First-principles data

orthorhombic BiZn2IrO8 in Cmmm, No. 65 was studied in DFT-r2SCAN, where its ε2 at 0.5 eV excluding the intraband (Drude) term equals 5.4, its ε2 at 0.75 eV excluding the intraband (Drude) term equals 6.1, its ε2 at 1 eV excluding the intraband (Drude) term equals 15, its ε2 at 1.25 eV excluding the intraband (Drude) term equals 13, its ε2 at 1.5 eV excluding the intraband (Drude) term equals 9.7 and its ε2 at 2 eV excluding the intraband (Drude) term equals 8.8.